DFT results

formula, system, functional, remark, result
"(In, Nb)-codoped t-Hf0.5Zr0.5O2 (P42/nmc) with dopants on 12.5% and 12.5% of cation sites, respectively", "stress-free, one quasi-random Hf12Zr12In4Nb4O64 cell", r2SCAN meta-GGA, "not checked against measurements; the tetragonal cell is distorted, and is tetragonal only on average", computed band gap (counting any defect levels) 3.8 eV
single-layer MoS2 stacked on polar single-layer CuInP2Se6, "2×2 on 1×1 cells, the polar layer strained to fit, the polar layer's dipole away from MoS2, which lies on its side without the Cu", r2SCAN+rVV10, not checked against measurements, computed band gap 1.5 eV
B1-phase GaN with B occupying 2.08% of cation sites, "stress-free, one quasi-random Ga47BN48 cell", DFT (PBEsol), the same calculation in HSE06 missed its lab check, computed band gap (counting any defect levels) 0.7 eV
polar orthorhombic (Pca21) Hf0.5Zr0.5O2 with Al on 6.25% of the cation sites and Ta on 6.25% of the cation sites, "stress-free, one quasi-random Hf14Zr14Al2Ta2O64 cell", HSE06 hybrid DFT, not checked against measurements, computed band gap (counting any defect levels) 5.4 eV
wurtzite AlN with 12.5% Ca and 12.5% Ge on the cation sublattice, "stress-free, one quasi-random Al36Ca6Ge6N48 cell, lowest unconstrained path found for polarization reversal in 48 formula units", HSE06 on r2SCAN+rVV10 geometries, -, computed band gap (at the transition state) 3.4 eV
"GaN in the flat-layer P6_3/mmc-type hexagonal structure (planarity imposed), 16.7% of cation sites occupied by Nd", "stress-free, one quasi-random Ga40Nd8N48 cell", r2SCAN+rVV10, the same calculation in HSE06 missed its lab check; 4f levels left out, computed band gap (counting any defect levels) 1.5 eV
B-doped wurtzite GaN with B on 6.25% of cation sites, "stress-free, one quasi-random Ga45B3N48 cell, uniform polarization reversal through the layered hexagonal structure", HSE06 on r2SCAN+rVV10 geometries, -, computed band gap (at the transition state) 3.1 eV
"GaN in the flat-layer P6_3/mmc-type hexagonal structure (planarity imposed), 33.3% of cation sites occupied by Sc", "stress-free, one quasi-random Ga32Sc16N48 cell", HSE06 on r2SCAN+rVV10 geometries, this method missed its lab check, computed band gap (counting any defect levels) 2.9 eV
polar o-ZrO2 with 6.25% of the cations replaced by Sc and 1.56% of the O sites left vacant as compensation, "(111) film at 0% biaxial strain, one quasi-random Zr30Sc2O63 cell, uniform polarization reversal with the polar and spacer layers swapping roles", HSE06 on r2SCAN+rVV10 geometries, -, computed band gap (at the transition state) 5.3 eV
a (001) superlattice of rock-salt MgO and BeO, "2 and 2 cation planes in turn, stress-free, space group P4/nmm", DFT (PBEsol), "not checked against measurements; the rock-salt cell is probably only metastable; the structure is a saddle, not a minimum", computed band gap 5.1 eV
polar orthorhombic (Pca21) Hf0.5Zr0.5O2 with Lu on 12.5% of the cation sites and Nb on 12.5% of the cation sites, "stress-free, one quasi-random Hf12Zr12Lu4Nb4O64 cell", HSE06 on r2SCAN+rVV10 geometries, not checked against measurements, computed band gap (counting any defect levels) 4.5 eV
polar o-ZrO2 with 12.5% of the cations replaced by Cr and 3.12% of the O sites left vacant as compensation, "stress-free, one quasi-random Zr28Cr4O62 cell", r2SCAN+rVV10, not checked against measurements, computed band gap (counting any defect levels) 2.0 eV
(001) rs-MgO/rs-CaO SL, "1 and 1 cation planes in turn, stress-free, space group P4/mmm", DD-PBE0 on r2SCAN+rVV10 geometries, not checked against measurements, computed band gap 5.9 eV
polar o-HfO2 with 3.12% of the cations replaced by Mg and 1.56% of the O sites left vacant as compensation, "(001) film at +2% biaxial strain, one quasi-random Hf31MgO63 cell", HSE06 on r2SCAN+rVV10 geometries, not checked against measurements, computed band gap (counting any defect levels) 5.3 eV
Al-doped rutile TiO2 with 2 Al replacing Ti and 1 O vacancy per 8 formula units, "lowest arrangement found, (101) film strained 50% of the way to the lattice of RuO2, space group P1", HSE06 on r2SCAN+rVV10 geometries, not checked against measurements, computed band gap 3.8 eV
Hf0.5Zr0.5O2 in the monoclinic P21/c phase with cation-site fractions of 12.5% Gd and 6.25% Si and a compensating O-site vacancy fraction of 3.12%, "stress-free, one quasi-random Hf13Zr13Gd4Si2O62 cell", HSE06 on r2SCAN+rVV10 geometries, not checked against measurements; 4f levels left out, computed band gap (counting any defect levels) 5.2 eV
"monoclinic (P21/c) HfO2 with Ce on 12.5% of the cation sites, with the dopants filling adjacent cation planes in turn, normal to the polar phase's c axis", "stress-free, Hf28Ce4O64 cell", HSE06 on r2SCAN+rVV10 geometries, not checked against measurements, computed band gap (counting any defect levels) 3.9 eV
Sc-doped wurtzite AlN with Sc on 33.3% of cation sites, "stress-free, one quasi-random Al32Sc16N48 cell", HSE06 on r2SCAN+rVV10 geometries, this method missed its lab check, computed band gap (counting any defect levels) 4.6 eV
wurtzite GaN with 33.3% Zn and 16.7% Nb on the cation sublattice, "stress-free, one quasi-random Ga24Zn16Nb8N48 cell", r2SCAN+rVV10, the same calculation in HSE06 missed its lab check, computed band gap (counting any defect levels) 1.0 eV
wurtzite AlN with In on 4.17% of the cation sites, "stress-free, one quasi-random Al46In2N48 cell, lowest unconstrained path found for polarization reversal in 48 formula units", HSE06 on r2SCAN+rVV10 geometries, -, computed band gap (at the transition state) 4.7 eV
polar orthorhombic (Pca21) Hf0.5Zr0.5O2 with uncompensated vacancies on 3.12% of the O sites, "(111) film at -2% biaxial strain, one quasi-random Hf16Zr16O62 cell", HSE06 on r2SCAN+rVV10 geometries, not checked against measurements, computed band gap (counting any defect levels) 2.4 eV
"wurtzite ZnO, 180° domain wall, (21-30) wall plane", "an IDB* with a kink every 2½ cells, whose step moves those kinks", r2SCAN+rVV10, not checked against measurements; small changes of the gap are unreliable, "computed band gap (of a single domain, on the supercell's k-mesh) 1.2 eV; computed band gap (with the walls, on the supercell's k-mesh) 1.2 eV; valence band maximum relative to that of a single domain 0.03 eV; conduction band minimum relative to that of a single domain 0.03 eV"
"wurtzite AlN with La on 25% of the cation sites, with the dopants filling adjacent basal planes in turn", "stress-free, Al36La12N48 cell", r2SCAN meta-GGA, the same calculation in HSE06 missed its lab check, computed band gap (counting any defect levels) 1.4 eV
anatase polymorph of TiO2 with 1 Mg and 2 Sb incorporated substitutionally at Ti sites for every 8 formula units, "lowest arrangement found, stress-free, space group P2", DD-PBE0 on r2SCAN+rVV10 geometries, not checked against measurements, computed band gap 4.1 eV